One H2 molecule in organosilica glass (SiCOH) with Si:CH3 = 3:2 (model composition Si27C18O45H54) (diffusion bottleneck in a single cell, Si13O13 ring, centred 1.39 Å from the closest atom of the pristine glass, closest contact H···H at 2.20 Å) was studied in r2SCAN+rVV10 (remark: not checked against measurements; the glass is a bond-switching model), where its permeation barrier (highest point on the lowest-barrier path through the glass, relative to the free gas) equals 0.16 eV, its migration energy Em (deepest site to the peak of the lowest-barrier path across the glass) equals 0.30 eV and its zero-point energy correction to the permeation barrier equals 0.06 eV. Within DFT-LDA, wurtzite-structure GaN containing 4.17 at.% zinc and 2.08 at.% tantalum relative to total cations (zero stress, one Ga45Zn2TaN48 special quasirandom structure (SQS), single-domain) (remark: the same calculation in r2SCAN+rVV10 missed its lab check) is found to have a piezoelectric tensor component d33 of 3.0 pm/V, a piezoelectric tensor component d31 of -1.6 pm/V, a piezoelectric tensor component d15 of -3.4 pm/V and a thin-film piezoelectric coefficient d33,f along c, substrate-clamped of 2.18 pm/V. Within PBEsol on rescaled r2SCAN geometries, interstitial He (He_i) diffusion in CuAl2 intermetallic (space group I4/mcm) (remark: not checked against measurements) is found to have a diffusion barrier along [001] without ZPE correction of 0.67 eV and a diffusion barrier along [001] with r2SCAN zero-point correction of 0.65 eV. a free-standing (001) film of 6 cation layers cut from polar orthorhombic (Pca21) HfO2 (polar axis c, 1×2 cell, with 2 × (OH⁻ added on the positive face and H⁺ added on the negative face), doped with 1 Ti for Hf per 52 Å² cell, dopants in the middle layers) was studied in r2SCAN+rVV10 (remark: not checked against measurements), where its dopant solution energy (rutile TiO2 consumed, monoclinic HfO2 formed) equals 0.230 eV per Ti. F⁻ production by DEA to gas-phase ZrFCl with ZrCl as the neutral fragment was studied in CCSD(T)//ωB97X-D3(BJ) (remark: not checked against measurements; a ground state's spin is unsure), where its thermodynamic threshold (T = 0 K) equals 3.61 eV. the reaction Ir(hfac)(CO)2* + O* → Ir(CO)2* + CF3C(O)2CHC(CF3)O* on Ir(111) (hfac: hexafluoroacetylacetonate) was studied in r2SCAN+rVV10//rev-vdW-DF2 (remark: this method puts whole depositions too far uphill), where its reaction energy E_rxn, non-interacting separate adsorbates equals 0.39 eV. An interstitial H atom in monoclinic O2Zr (charge 0, spin 1/2, about C1 symmetry, nucleus: Zr with 7 O at 2.08 to 2.26 Å, 3.24 Å from the atom with the most spin) was studied in r2SCAN on HSE06 geometries (remark: this charge is never the stable one), where its net spin within the atom's Voronoi cell equals 0.145 electrons. Within DFT (r2SCAN), interstitial H at the coincidence interface of Al-terminated θ-CuAl2(001) with TiN(001) (A = 0.72 nm² per solute, coincidence lattice of 1:4 surface meshes, azimuthal rotation 0°, TiN strained by 0.3% and 0.3%) (remark: this method missed its lab check; an idealized interface, with no sites tried inside the TiN) is found to have a solute-induced change in the work of separation per solute atom in the Rice-Wang model, solute on the CuAl2 side after fracture (negative = embrittling) of 0.07 eV and a change in work of separation per unit area, solute on the CuAl2 fracture surface of 0.02 J/m^2. Within optB88-vdW//rev-vdW-DF2, the reaction of adsorbed cyclo[C(CHCH3)CHCH(O)CHCHCH] with adsorbed O to adsorbed cyclo[C(CHCH2)CHCH(O)CHCHCH] and OH on Mo(111) (remark: the same calculation in rev-vdW-DF2 missed its lab check) is found to have an E_act vs. separately adsorbed reactants of 0.94 eV. the reaction CH3CCH* → CH2CCH* + H* on Si-terminated hexagonal MoSi2(10-11) was studied in harmonic transition-state theory on r2SCAN+rVV10//rev-vdW-DF2 (remark: the same calculation in rev-vdW-DF2 missed its lab check on barriers), where its log10 k_fwd (s⁻¹) at 200 °C equals 7.1, its log10 k_fwd (s⁻¹) at 300 °C equals 8.1, its log10 k_fwd (s⁻¹) at 400 °C equals 8.8, its log10(k_rev/s⁻¹) at 300 °C, per site at unit coverages equals 7.0 and its log10 of the fraction of gas-phase collisions with the surface that lead to reaction at 300 °C equals 0.0. the formation of [SbF2(OH)2]⁻ from aqueous [SbF2(OH)(H2O)2] with release of H2O and H⁺ was studied in DLPNO-CCSD(T)/CBS//B3LYP-D4 plus ωB97M-V/SMD solvation with no outer waters and a literature proton hydration energy (remark: the same calculation in ωB97M-V/SMD missed its lab check; the method's mean absolute error on like measurements is 4.4 log units), where its acid ionization constant (pK_a) at 25 °C equals 4.4. the gas-phase dissociative electron attachment e⁻ + SiMe2Cl → SiMeCl⁻ + CH3 was studied in ωB97M-V//ωB97X-D3(BJ) (remark: not checked against measurements), where its thermodynamic threshold (T = 0 K) equals 1.56 eV.